Computed values

HfNbO₄ (Pc) / MACE-MPA-0 (machine-learned potential) / enthalpy of formation -3.09 eV per atom
CePbAl$_2$O$_6$ (cerium lead aluminum oxide) (#155), (0001) in-plane biaxial strain of -3.6% / HSE06 (remark: doubtful: the step to a band edge, which was taken from another method's bands, may not hold here) / theoretical bandgap 1.13 eV
Mg$_2$Zn$_3$O$_5$ (magnesium zinc oxide) (#44), (001) in-plane biaxial strain of -0.5% / r2SCAN / directional harmonic mean hole mass ⟨1/m$_h$*⟩⁻¹ 1.218 m0 / E$_{strained}$ − E$_{unstrained}$ 0.216 meV/atom / avg. in-plane stress (+ = tension) -0.553 GPa
AlBN$_2$ (#156), (0001) in-plane biaxial strain of +3% / r2SCAN (remark: doubtful) / electron effective mass m* 0.89 m0
Au$_2$In$_2$SeS$_3$ (#5) / r2SCAN / Debye temperature Θ$_D$ from the average sound velocity 153.8 K
Hg2STe (R3m), -0.75% uniaxial strain along [11-20] / LDA / mean atomic volume 28.8 Å3/atom
PbBi intermetallic (#187) / PBE / enthalpy of formation 0.05 eV per atom
Fe$_2$PtPd$_9$ intermetallic (#123) / EAM (force field) / elastic modulus C$_{44}$ 85.68 GPa / ν$_{VRH}$ 0.364 / longitudinal sound velocity v$_l$ (polycrystalline) 4.765 km s⁻¹ / transverse acoustic velocity v$_T$ in polycrystalline form 2.202 km s⁻¹ / Debye temperature Θ$_D$ from the average sound velocity 304.8 K